First-principles data

1. chalcopyrite AgFeSe2: r²SCAN+rVV10 density-of-states mass of the electrons 1.63 mₑ, electron mass in the lightest direction 1.19 mₑ, electron mass in the heaviest direction 1.91 mₑ, electrons' distance to the next band at their edge 0.18 eV, density-of-states mass of the holes 1.13 mₑ, hole mass in the lightest direction 0.68 mₑ
2. potassium hexachlorohafnate(IV) (Fm-3m): r²SCAN+rVV10 density-of-states mass of the electrons 6.03 mₑ, electron mass in the lightest direction 1.88 mₑ, electron mass in the heaviest direction 1.88 mₑ, electrons' distance to the next band at their edge 0.00 eV, density-of-states mass of the holes 7.41 mₑ, hole mass in the lightest direction 1.83 mₑ
3. cinnabar-type mercuric selenide: r²SCAN+rVV10 density-of-states mass of the electrons 0.60 mₑ, electron mass in the lightest direction 0.32 mₑ, electron mass in the heaviest direction 0.65 mₑ, electrons' distance to the next band at their edge 2.10 eV, density-of-states mass of the holes 3.80 mₑ, hole mass in the lightest direction 1.14 mₑ [experimental value: HgSe (zinc blende, F-43m): electron mass 0.03 m_e, hole mass 0.78 m_e]
4. Si7PH7 (Pm): r²SCAN+rVV10 density-of-states mass of the electrons 1.83 mₑ, electron mass in the lightest direction 0.14 mₑ, electron mass in the heaviest direction 9.51 mₑ, electrons' distance to the next band at their edge 0.85 eV, density-of-states mass of the holes 1.13 mₑ, hole mass in the lightest direction 0.15 mₑ
5. TlCaYSe3 (Imm2): r²SCAN+rVV10 density-of-states mass of the electrons 1.69 mₑ, electron mass in the lightest direction 0.48 mₑ, electron mass in the heaviest direction 1.26 mₑ, electrons' distance to the next band at their edge 0.79 eV, density-of-states mass of the holes 1.89 mₑ, hole mass in the lightest direction 0.12 mₑ
6. rhombohedral lanthanum nickel manganese oxide (R-3): r²SCAN+U density-of-states mass of the electrons 1.85 mₑ, electrons' least distance to the next band, among the states near their edge 1.19 eV, electron mass in the lightest direction 1.12 mₑ, electron mass in the heaviest direction 1.40 mₑ, electrons' distance to the next band at their edge 1.44 eV, density-of-states mass of the holes 2.46 mₑ
7. CsAgPdCl6 (F-43m): r²SCAN density-of-states mass of the electrons 0.873 mₑ, electron mass in the lightest direction 0.374 mₑ, electron mass in the heaviest direction 0.374 mₑ, electrons' distance to the next band at their edge 2.03 eV, density-of-states mass of the holes 5.373 mₑ, hole mass in the lightest direction 0.587 mₑ
8. La2MnPtO6 (R-3): r²SCAN density-of-states mass of the electrons 3.70 mₑ, electron mass in the lightest direction 1.53 mₑ, electron mass in the heaviest direction 1.61 mₑ, electrons' distance to the next band at their edge 0.61 eV, density-of-states mass of the holes 5.03 mₑ, hole mass in the lightest direction 2.83 mₑ